We ran r2SCAN meta-GGA on FrSrAsO4 (P2_1/m) and found that its r2SCAN gap without the coupling is 4.45 eV.
We ran r²SCAN+rVV10 on C28H22CuN8O6 (P-1) and found that its shear modulus is 8.9 GPa, its Young's modulus is 23.3 GPa, its Poisson ratio is 0.31, its density is 1.74 g/cm³, its hydrostatic bulk modulus is 14.0 GPa and its universal anisotropy index is 8.3.
When Y4RuAl (C2/c) is calculated with r2SCAN meta-GGA, the mean Bader charge (Y) is 1.19 e, the mean Bader charge (Ru) is -2.48 e and the mean Bader charge (Al) is -2.27 e.
When ZnAs4 (P21/c) is calculated with r2SCAN meta-GGA, the interband ε2 (3 eV) is 18 and the interband ε2 (5 eV) is 14.
When SrAgSb (P63/mmc) is calculated with r²SCAN+rVV10 shifted to the HSE06 gap, the refractive index at 589 nm (across c) is 4.54 and the refractive index at 589 nm (along c) is 4.31.
When Zr2RhGa8 (P4/mmm) is calculated with r2SCAN meta-GGA, the absorption of a small sphere in water (400 to 700 nm) is 14 μm²/μm³ and the absorption of a small sphere in water (700 to 1350 nm) is 4.7 μm²/μm³.
When C17H10F4N2 (P-1) is calculated with r²SCAN+rVV10, the hole mass (at 9° from [110]) is 7.5 m_e and the hole mass (at 9° from the normal to the ab plane) is 28 m_e.
We ran r2SCAN meta-GGA on TiMo5 (C2/m) and found that its mean Bader basin volume (Ti) is 9.8 Å³ and its mean Bader basin volume (Mo) is 16.7 Å³.
When LaCuMgFeO6 (Pc) is calculated with r²SCAN+U, the largest spin moment within a sphere is 3.23 μB and the best other order less best altermagnet is -9.9 meV per magnetic atom.
We ran r2SCAN meta-GGA on Ti2AuZn2 (P4/mbm) and found that its energy of formation is -0.3 eV per atom.
When Ni(N2H4)3(NO3)2 (P-3c1) is calculated with r²SCAN+rVV10 shifted to the HSE06 gap, the onset of direct absorption at 1 per μm is 4.43 eV, the calculated onset above band gap is 0.04 eV, the onset of direct absorption at 10 per μm is 4.50 eV, the direct absorption at 589 nm is 0.00 per μm and the efficiency of an ideal solar cell 0.5 μm thick by direct absorption is 0.0 %.
We ran r2SCAN meta-GGA on Li2Mg3PaSe6 (C2/m) and found that its field gradient Vzz (Li) is 0.007 ×10²¹ V/m², its field gradient's asymmetry (Li) is 0.35, its quadrupole coupling size (Li) is 0.0068 MHz and its highest NQR line (Li) is 0.0035 MHz.